DFT results

SevenNet-0 (machine-learned potential) predicts that hexagonal WC (+3% biaxial strain in (0001), no Poisson relaxation) has a lowest q = 0 optical phonon frequency ν_opt (minus sign if imaginary) of 342.8 cm-1. MACE-MPA-0 (machine-learned potential) predicts that MgZnO2 (P-4m2) has an E_f of -2.2 eV atom⁻¹. LDA gives SrMg2Sb2 (C2/m) a theoretical energy gap of 0.9 eV. PBE gives antifluorite Na2Se (Fm-3m) (external pressure of 2 GPa) a theoretical energy gap of 2.3 eV. PBEsol gives V3Co (Pm-3n) a volume per atom of 12 Å^3/atom. EAM (force field) gives B2 PtAl (Pm-3m) a volume per atom of 15 Å^3/atom. PBE gives NbWGe4 (P4/mmm) an electronic density of states near the Fermi level (within about 0.2 eV) of 0.322 states/eV per atom. r2SCAN predicts that NbRe2 (P-3m1) has a volume per atom of 16 Å^3/atom. r2SCAN predicts that TiVB2 (P4/mmm) (keeping the TiVC2 lattice) has a room-temperature resistivity of 5 μΩ-cm. PBE+D3(BJ) gives antifluorite K2S a theoretical energy gap of 2.5 eV. PBE gives TaW2 (I4/mmm) a volume per atom of 17 Å^3/atom. PET-OMat-S (machine-learned potential) predicts that half-Heusler TiNiGe (F-43m) (external pressure of 12 GPa) has a volume per atom of 14 Å^3/atom.